Computed values

With r²SCAN, we obtain for Ti at the coincidence interface of Cu(111) with N-terminated WC-type TaN(0001) (one solute atom per 0.66 nm², matched at 4:3 surface cells, rotated by 30°, TaN strained by -0.6% and -0.6%) (remark: not checked against measurements; an idealized interface, with no sites tried inside the TaN; the two sides sheared, so it depends on the coverage; the fracture surfaces are metastable) a free-surface segregation energy from a substitutional site in bulk Cu (negative if bound) (solute on the TaN fracture surface) of -4.19 eV.
Calculations on Cl at the Σ9 (221)[1-10] symmetric tilt grain boundary in fcc Cu (one solute atom per 0.77 nm²) with r²SCAN (remark: not checked against measurements) yield a free-surface segregation energy from a substitutional site in bulk Cu (negative if bound) (solute left where the cleavage finds it) of -3.66 eV.
Calculations on F at the coincidence interface of Cu(111) with N-terminated TiN(111) (one solute atom per 0.66 nm², matched at 4:3 surface cells, rotated by 30°, TiN strained by -2.4% and -2.4%) with r²SCAN (remark: not checked against measurements; an idealized interface, with no sites tried inside the TiN) yield a free-surface segregation energy from a substitutional site in bulk Cu (negative if bound) (solute on the TiN fracture surface) of -3.52 eV.
Calculations on In at the Cu(111)/bcc Ta(110) coincidence interface (one solute atom per 0.78 nm², matched at 14:10 surface cells, rotated by 10.2°, Ta strained by 3.1% and -2.7%) with r²SCAN (remark: not checked against measurements; an idealized interface, with no sites tried inside the Ta; the conductor would break within itself first) yield a free-surface segregation energy from a substitutional site in bulk Cu (negative if bound) (solute on the Cu fracture surface) of -1.22 eV.
Calculations on Zn at the coincidence-site-lattice (CSL) interface of Cu(111) and trigonal Ta2N(0001) with Ta termination (one solute atom per 0.72 nm², matched at 13:9 surface cells, rotated by 13.9°, Ta2N strained by -1.2% and -1.2%) with r²SCAN (remark: not checked against measurements; an idealized interface, with no sites tried inside the Ta2N; the conductor would break within itself first) yield a free-surface segregation energy from a substitutional site in bulk Cu (negative if bound) (solute on the Ta2N fracture surface) of -0.01 eV.
With r²SCAN, we obtain for Al at the metal/ceramic-type coincidence boundary joining Cu(111) to the Si-terminated (111) face of 3C-SiC (one solute atom per 0.72 nm², matched at 13:9 surface cells, rotated by 13.9°, SiC strained by -1.4% and -1.4%) (remark: not checked against measurements; an idealized interface, with no sites tried inside the SiC; the conductor would break within itself first; includes a transfer of charge that parted faces wouldn't have) a free-surface segregation energy from a substitutional site in bulk Cu (negative if bound) (solute on the SiC fracture surface) of -0.47 eV.